Computed values

freestanding (110)-oriented tetragonal Hf0.5Zr0.5O2 (P42/nmc) thin film with a thickness of 2 cation layers, uncapped and unpassivated, fixed symmetry, Hf and Zr on alternating atomic planes, hkl referred to a 3.6 × 3.6 × 5.2 Å cell by PBEsol on r2SCAN+rVV10 geometries (remark: not checked against measurements) => parent-crystal ΔE vs. bulk monoclinic (P21/c) 106.6 meV per cation
freestanding (001)-oriented tetragonal HfO2 (P42/nmc) thin film with a thickness of 4 cation layers, indexing cell: 3.6 × 3.6 × 5.2 Å, adsorbates: none by one-shot HSE06 on r2SCAN+rVV10 orbitals and geometries (remark: not checked against measurements) => parent-crystal ΔE vs. bulk monoclinic (P21/c) 155.5 meV per cation
freestanding (101)-oriented tetragonal ZrO2 (P42/nmc) thin film with a thickness of 5 cation layers, 4 O removed from each face of the 45 Å² slab cell with 2 F added for each one, indexed using cell edges of 3.6, 3.6 and 5.2 Å by r2SCAN+rVV10 (remark: not checked against measurements) => parent-crystal ΔE vs. bulk monoclinic (P21/c) 60.9 meV per cation